Calculated properties

When Sr2PtGa4Ge3 (P-4m2) is calculated with r²SCAN, the unscreened Drude plasma frequency ħω_p is 4.06 eV, the minimum unscreened ħω_p over polarizations is 1.55 eV, the lowest plasmon energy is 13.37 eV, the plasmonic figure of merit −ε′/ε″ at 633 nm is 0.07, the αs (opaque sample) is 38 % and the luminous transmittance T_lum for a 10 nm thin film is 22 %.
When Au4Cu2Pd3 (C2/m, #12) is calculated with r²SCAN, the unscreened Drude plasma frequency ħω_p is 6.03 eV, the minimum unscreened ħω_p over polarizations is 5.68 eV, the plasmonic figure of merit −ε′/ε″ at 633 nm is 0.51, the αs (opaque sample) is 34 %, the luminous transmittance T_lum for a 10 nm thin film is 30 % and the hyperbolic bandwidth is 0.00 eV.
When Cu2LaSi (P63/mmc, #194) is calculated with r²SCAN, the unscreened Drude plasma frequency ħω_p is 4.15 eV, the minimum unscreened ħω_p over polarizations is 3.30 eV, the lowest plasmon energy is 13.13 eV, the plasmonic figure of merit −ε′/ε″ at 633 nm is 0.02, the αs (opaque sample) is 45 % and the luminous transmittance T_lum for a 10 nm thin film is 29 %.
When Rh5Ir2Zn (I4/mmm) is calculated with r²SCAN, the unscreened Drude plasma frequency ħω_p is 5.31 eV, the minimum unscreened ħω_p over polarizations is 4.64 eV, the plasmonic figure of merit −ε′/ε″ at 633 nm is 0.83, the αs (opaque sample) is 21 %, the luminous transmittance T_lum for a 10 nm thin film is 12 % and the hyperbolic bandwidth is 0.00 eV.
When In6NiY (P4/mmm, #123) is calculated with r²SCAN, the unscreened Drude plasma frequency ħω_p is 4.54 eV, the lowest plasmon energy is 12.12 eV, the plasmonic figure of merit −ε′/ε″ at 633 nm is 0.10, the αs (opaque sample) is 34 %, the luminous transmittance T_lum for a 10 nm thin film is 14 % and the hyperbolic bandwidth is 0.00 eV.
When Al3InLa2 (Fmmm, #69) is calculated with r²SCAN, the unscreened Drude plasma frequency ħω_p is 3.44 eV, the minimum unscreened ħω_p over polarizations is 2.88 eV, the lowest plasmon energy is 12.25 eV, the αs (opaque sample) is 50 %, the luminous transmittance T_lum for a 10 nm thin film is 28 % and the hyperbolic bandwidth is 0.00 eV.
We ran r2SCAN+rVV10 on Ca2SbSe (C2/m) and found that its unscreened Drude plasma frequency ħω_p is 3.50 eV, its minimum unscreened ħω_p over polarizations is 0.17 eV, its lowest plasmon energy is 2.35 eV, its interband absorption onset energy is 0.56 eV, its photon-energy span of the clear window above the plasmon is 0.00 eV and its αs (opaque sample) is 60 %.
We ran r²SCAN on Ca6FIn2N (Fm-3m, #225) and found that its unscreened Drude plasma frequency ħω_p is 3.66 eV, its lowest plasmon energy is 1.25 eV, its photon-energy span of the clear window above the plasmon is 0.03 eV, its αs (opaque sample) is 60 %, its luminous transmittance T_lum for a 10 nm thin film is 52 % and its mean imaginary dielectric constant ε₂ due to interband transitions at wavelengths of 800 to 2500 nm is 1.2.
When LaPtSnH2 (P63/mmc) is calculated with r²SCAN, the unscreened Drude plasma frequency ħω_p is 4.22 eV, the minimum unscreened ħω_p over polarizations is 3.45 eV, the lowest plasmon energy is 13.74 eV, the αs (opaque sample) is 51 %, the luminous transmittance T_lum for a 10 nm thin film is 36 % and the hyperbolic bandwidth is 0.00 eV.
We ran r²SCAN on Ge2Sr (P-3m1, #164) and found that its unscreened Drude plasma frequency ħω_p is 1.63 eV, its minimum unscreened ħω_p over polarizations is 1.07 eV, its lowest plasmon energy is 13.06 eV, its αs (opaque sample) is 56 %, its luminous transmittance T_lum for a 10 nm thin film is 23 % and its hyperbolic bandwidth is 0.00 eV.
We ran r²SCAN on Pd4Si4Y3 (Immm, #71) and found that its unscreened Drude plasma frequency ħω_p is 3.05 eV, its minimum unscreened ħω_p over polarizations is 2.66 eV, its lowest plasmon energy is 16.17 eV, its αs (opaque sample) is 52 %, its luminous transmittance T_lum for a 10 nm thin film is 27 % and its hyperbolic bandwidth is 0.00 eV.
When Ir2Mg2RhSnY3 (Amm2, #38) is calculated with r²SCAN, the unscreened Drude plasma frequency ħω_p is 3.01 eV, the minimum unscreened ħω_p over polarizations is 2.16 eV, the lowest plasmon energy is 14.43 eV, the plasmonic figure of merit −ε′/ε″ at 633 nm is 0.04, the αs (opaque sample) is 42 % and the luminous transmittance T_lum for a 10 nm thin film is 25 %.